Simulation summary

initially bare 4H-SiC(11-20) after adsorption of 0.9 S per nm², 1.07 nm² surface cell by HSE06//r2SCAN+rVV10 (remark: r2SCAN+rVV10 missed its lab check on level shifts) -> shift of the vacuum level from the unmodified surface, relative to the potential deep in the slab 0.06 eV
hydroxylated rutile SnO2(110) with 4.7 terminal and 4.7 bridging OH per nm², after replacement of 7.0 OH per nm² by Br, 1.29 nm² surface cell by RPBE//r2SCAN+rVV10 (remark: sensitive to the slab's thickness) -> shift of the vacuum level from the unmodified surface, relative to the potential deep in the slab 0.32 eV
reorganized amorphous Si3N4 surface with NH2 and NH terminations after HF adsorption to a coverage of 1.7 nm⁻², 1.16 nm² surface cell by HSE06//r2SCAN+rVV10 (remark: a rebuilt layer, which a real surface needn't reach; one patch of a glass that a learned potential made; the starting surface has a lower form) -> shift of the vacuum level from the unmodified surface, relative to the potential deep in the slab -0.39 eV
Cl-covered diamond(100) at 4.0 Cl atoms/nm², starting from the clean (2×1) symmetric-dimer surface, 1.01 nm² surface cell by HSE06//r2SCAN+rVV10 (remark: r2SCAN+rVV10 missed its lab check on level shifts; r2SCAN+rVV10's magnetism here may be an artefact) -> shift of the vacuum level from the unmodified surface, relative to the potential deep in the slab 0.14 eV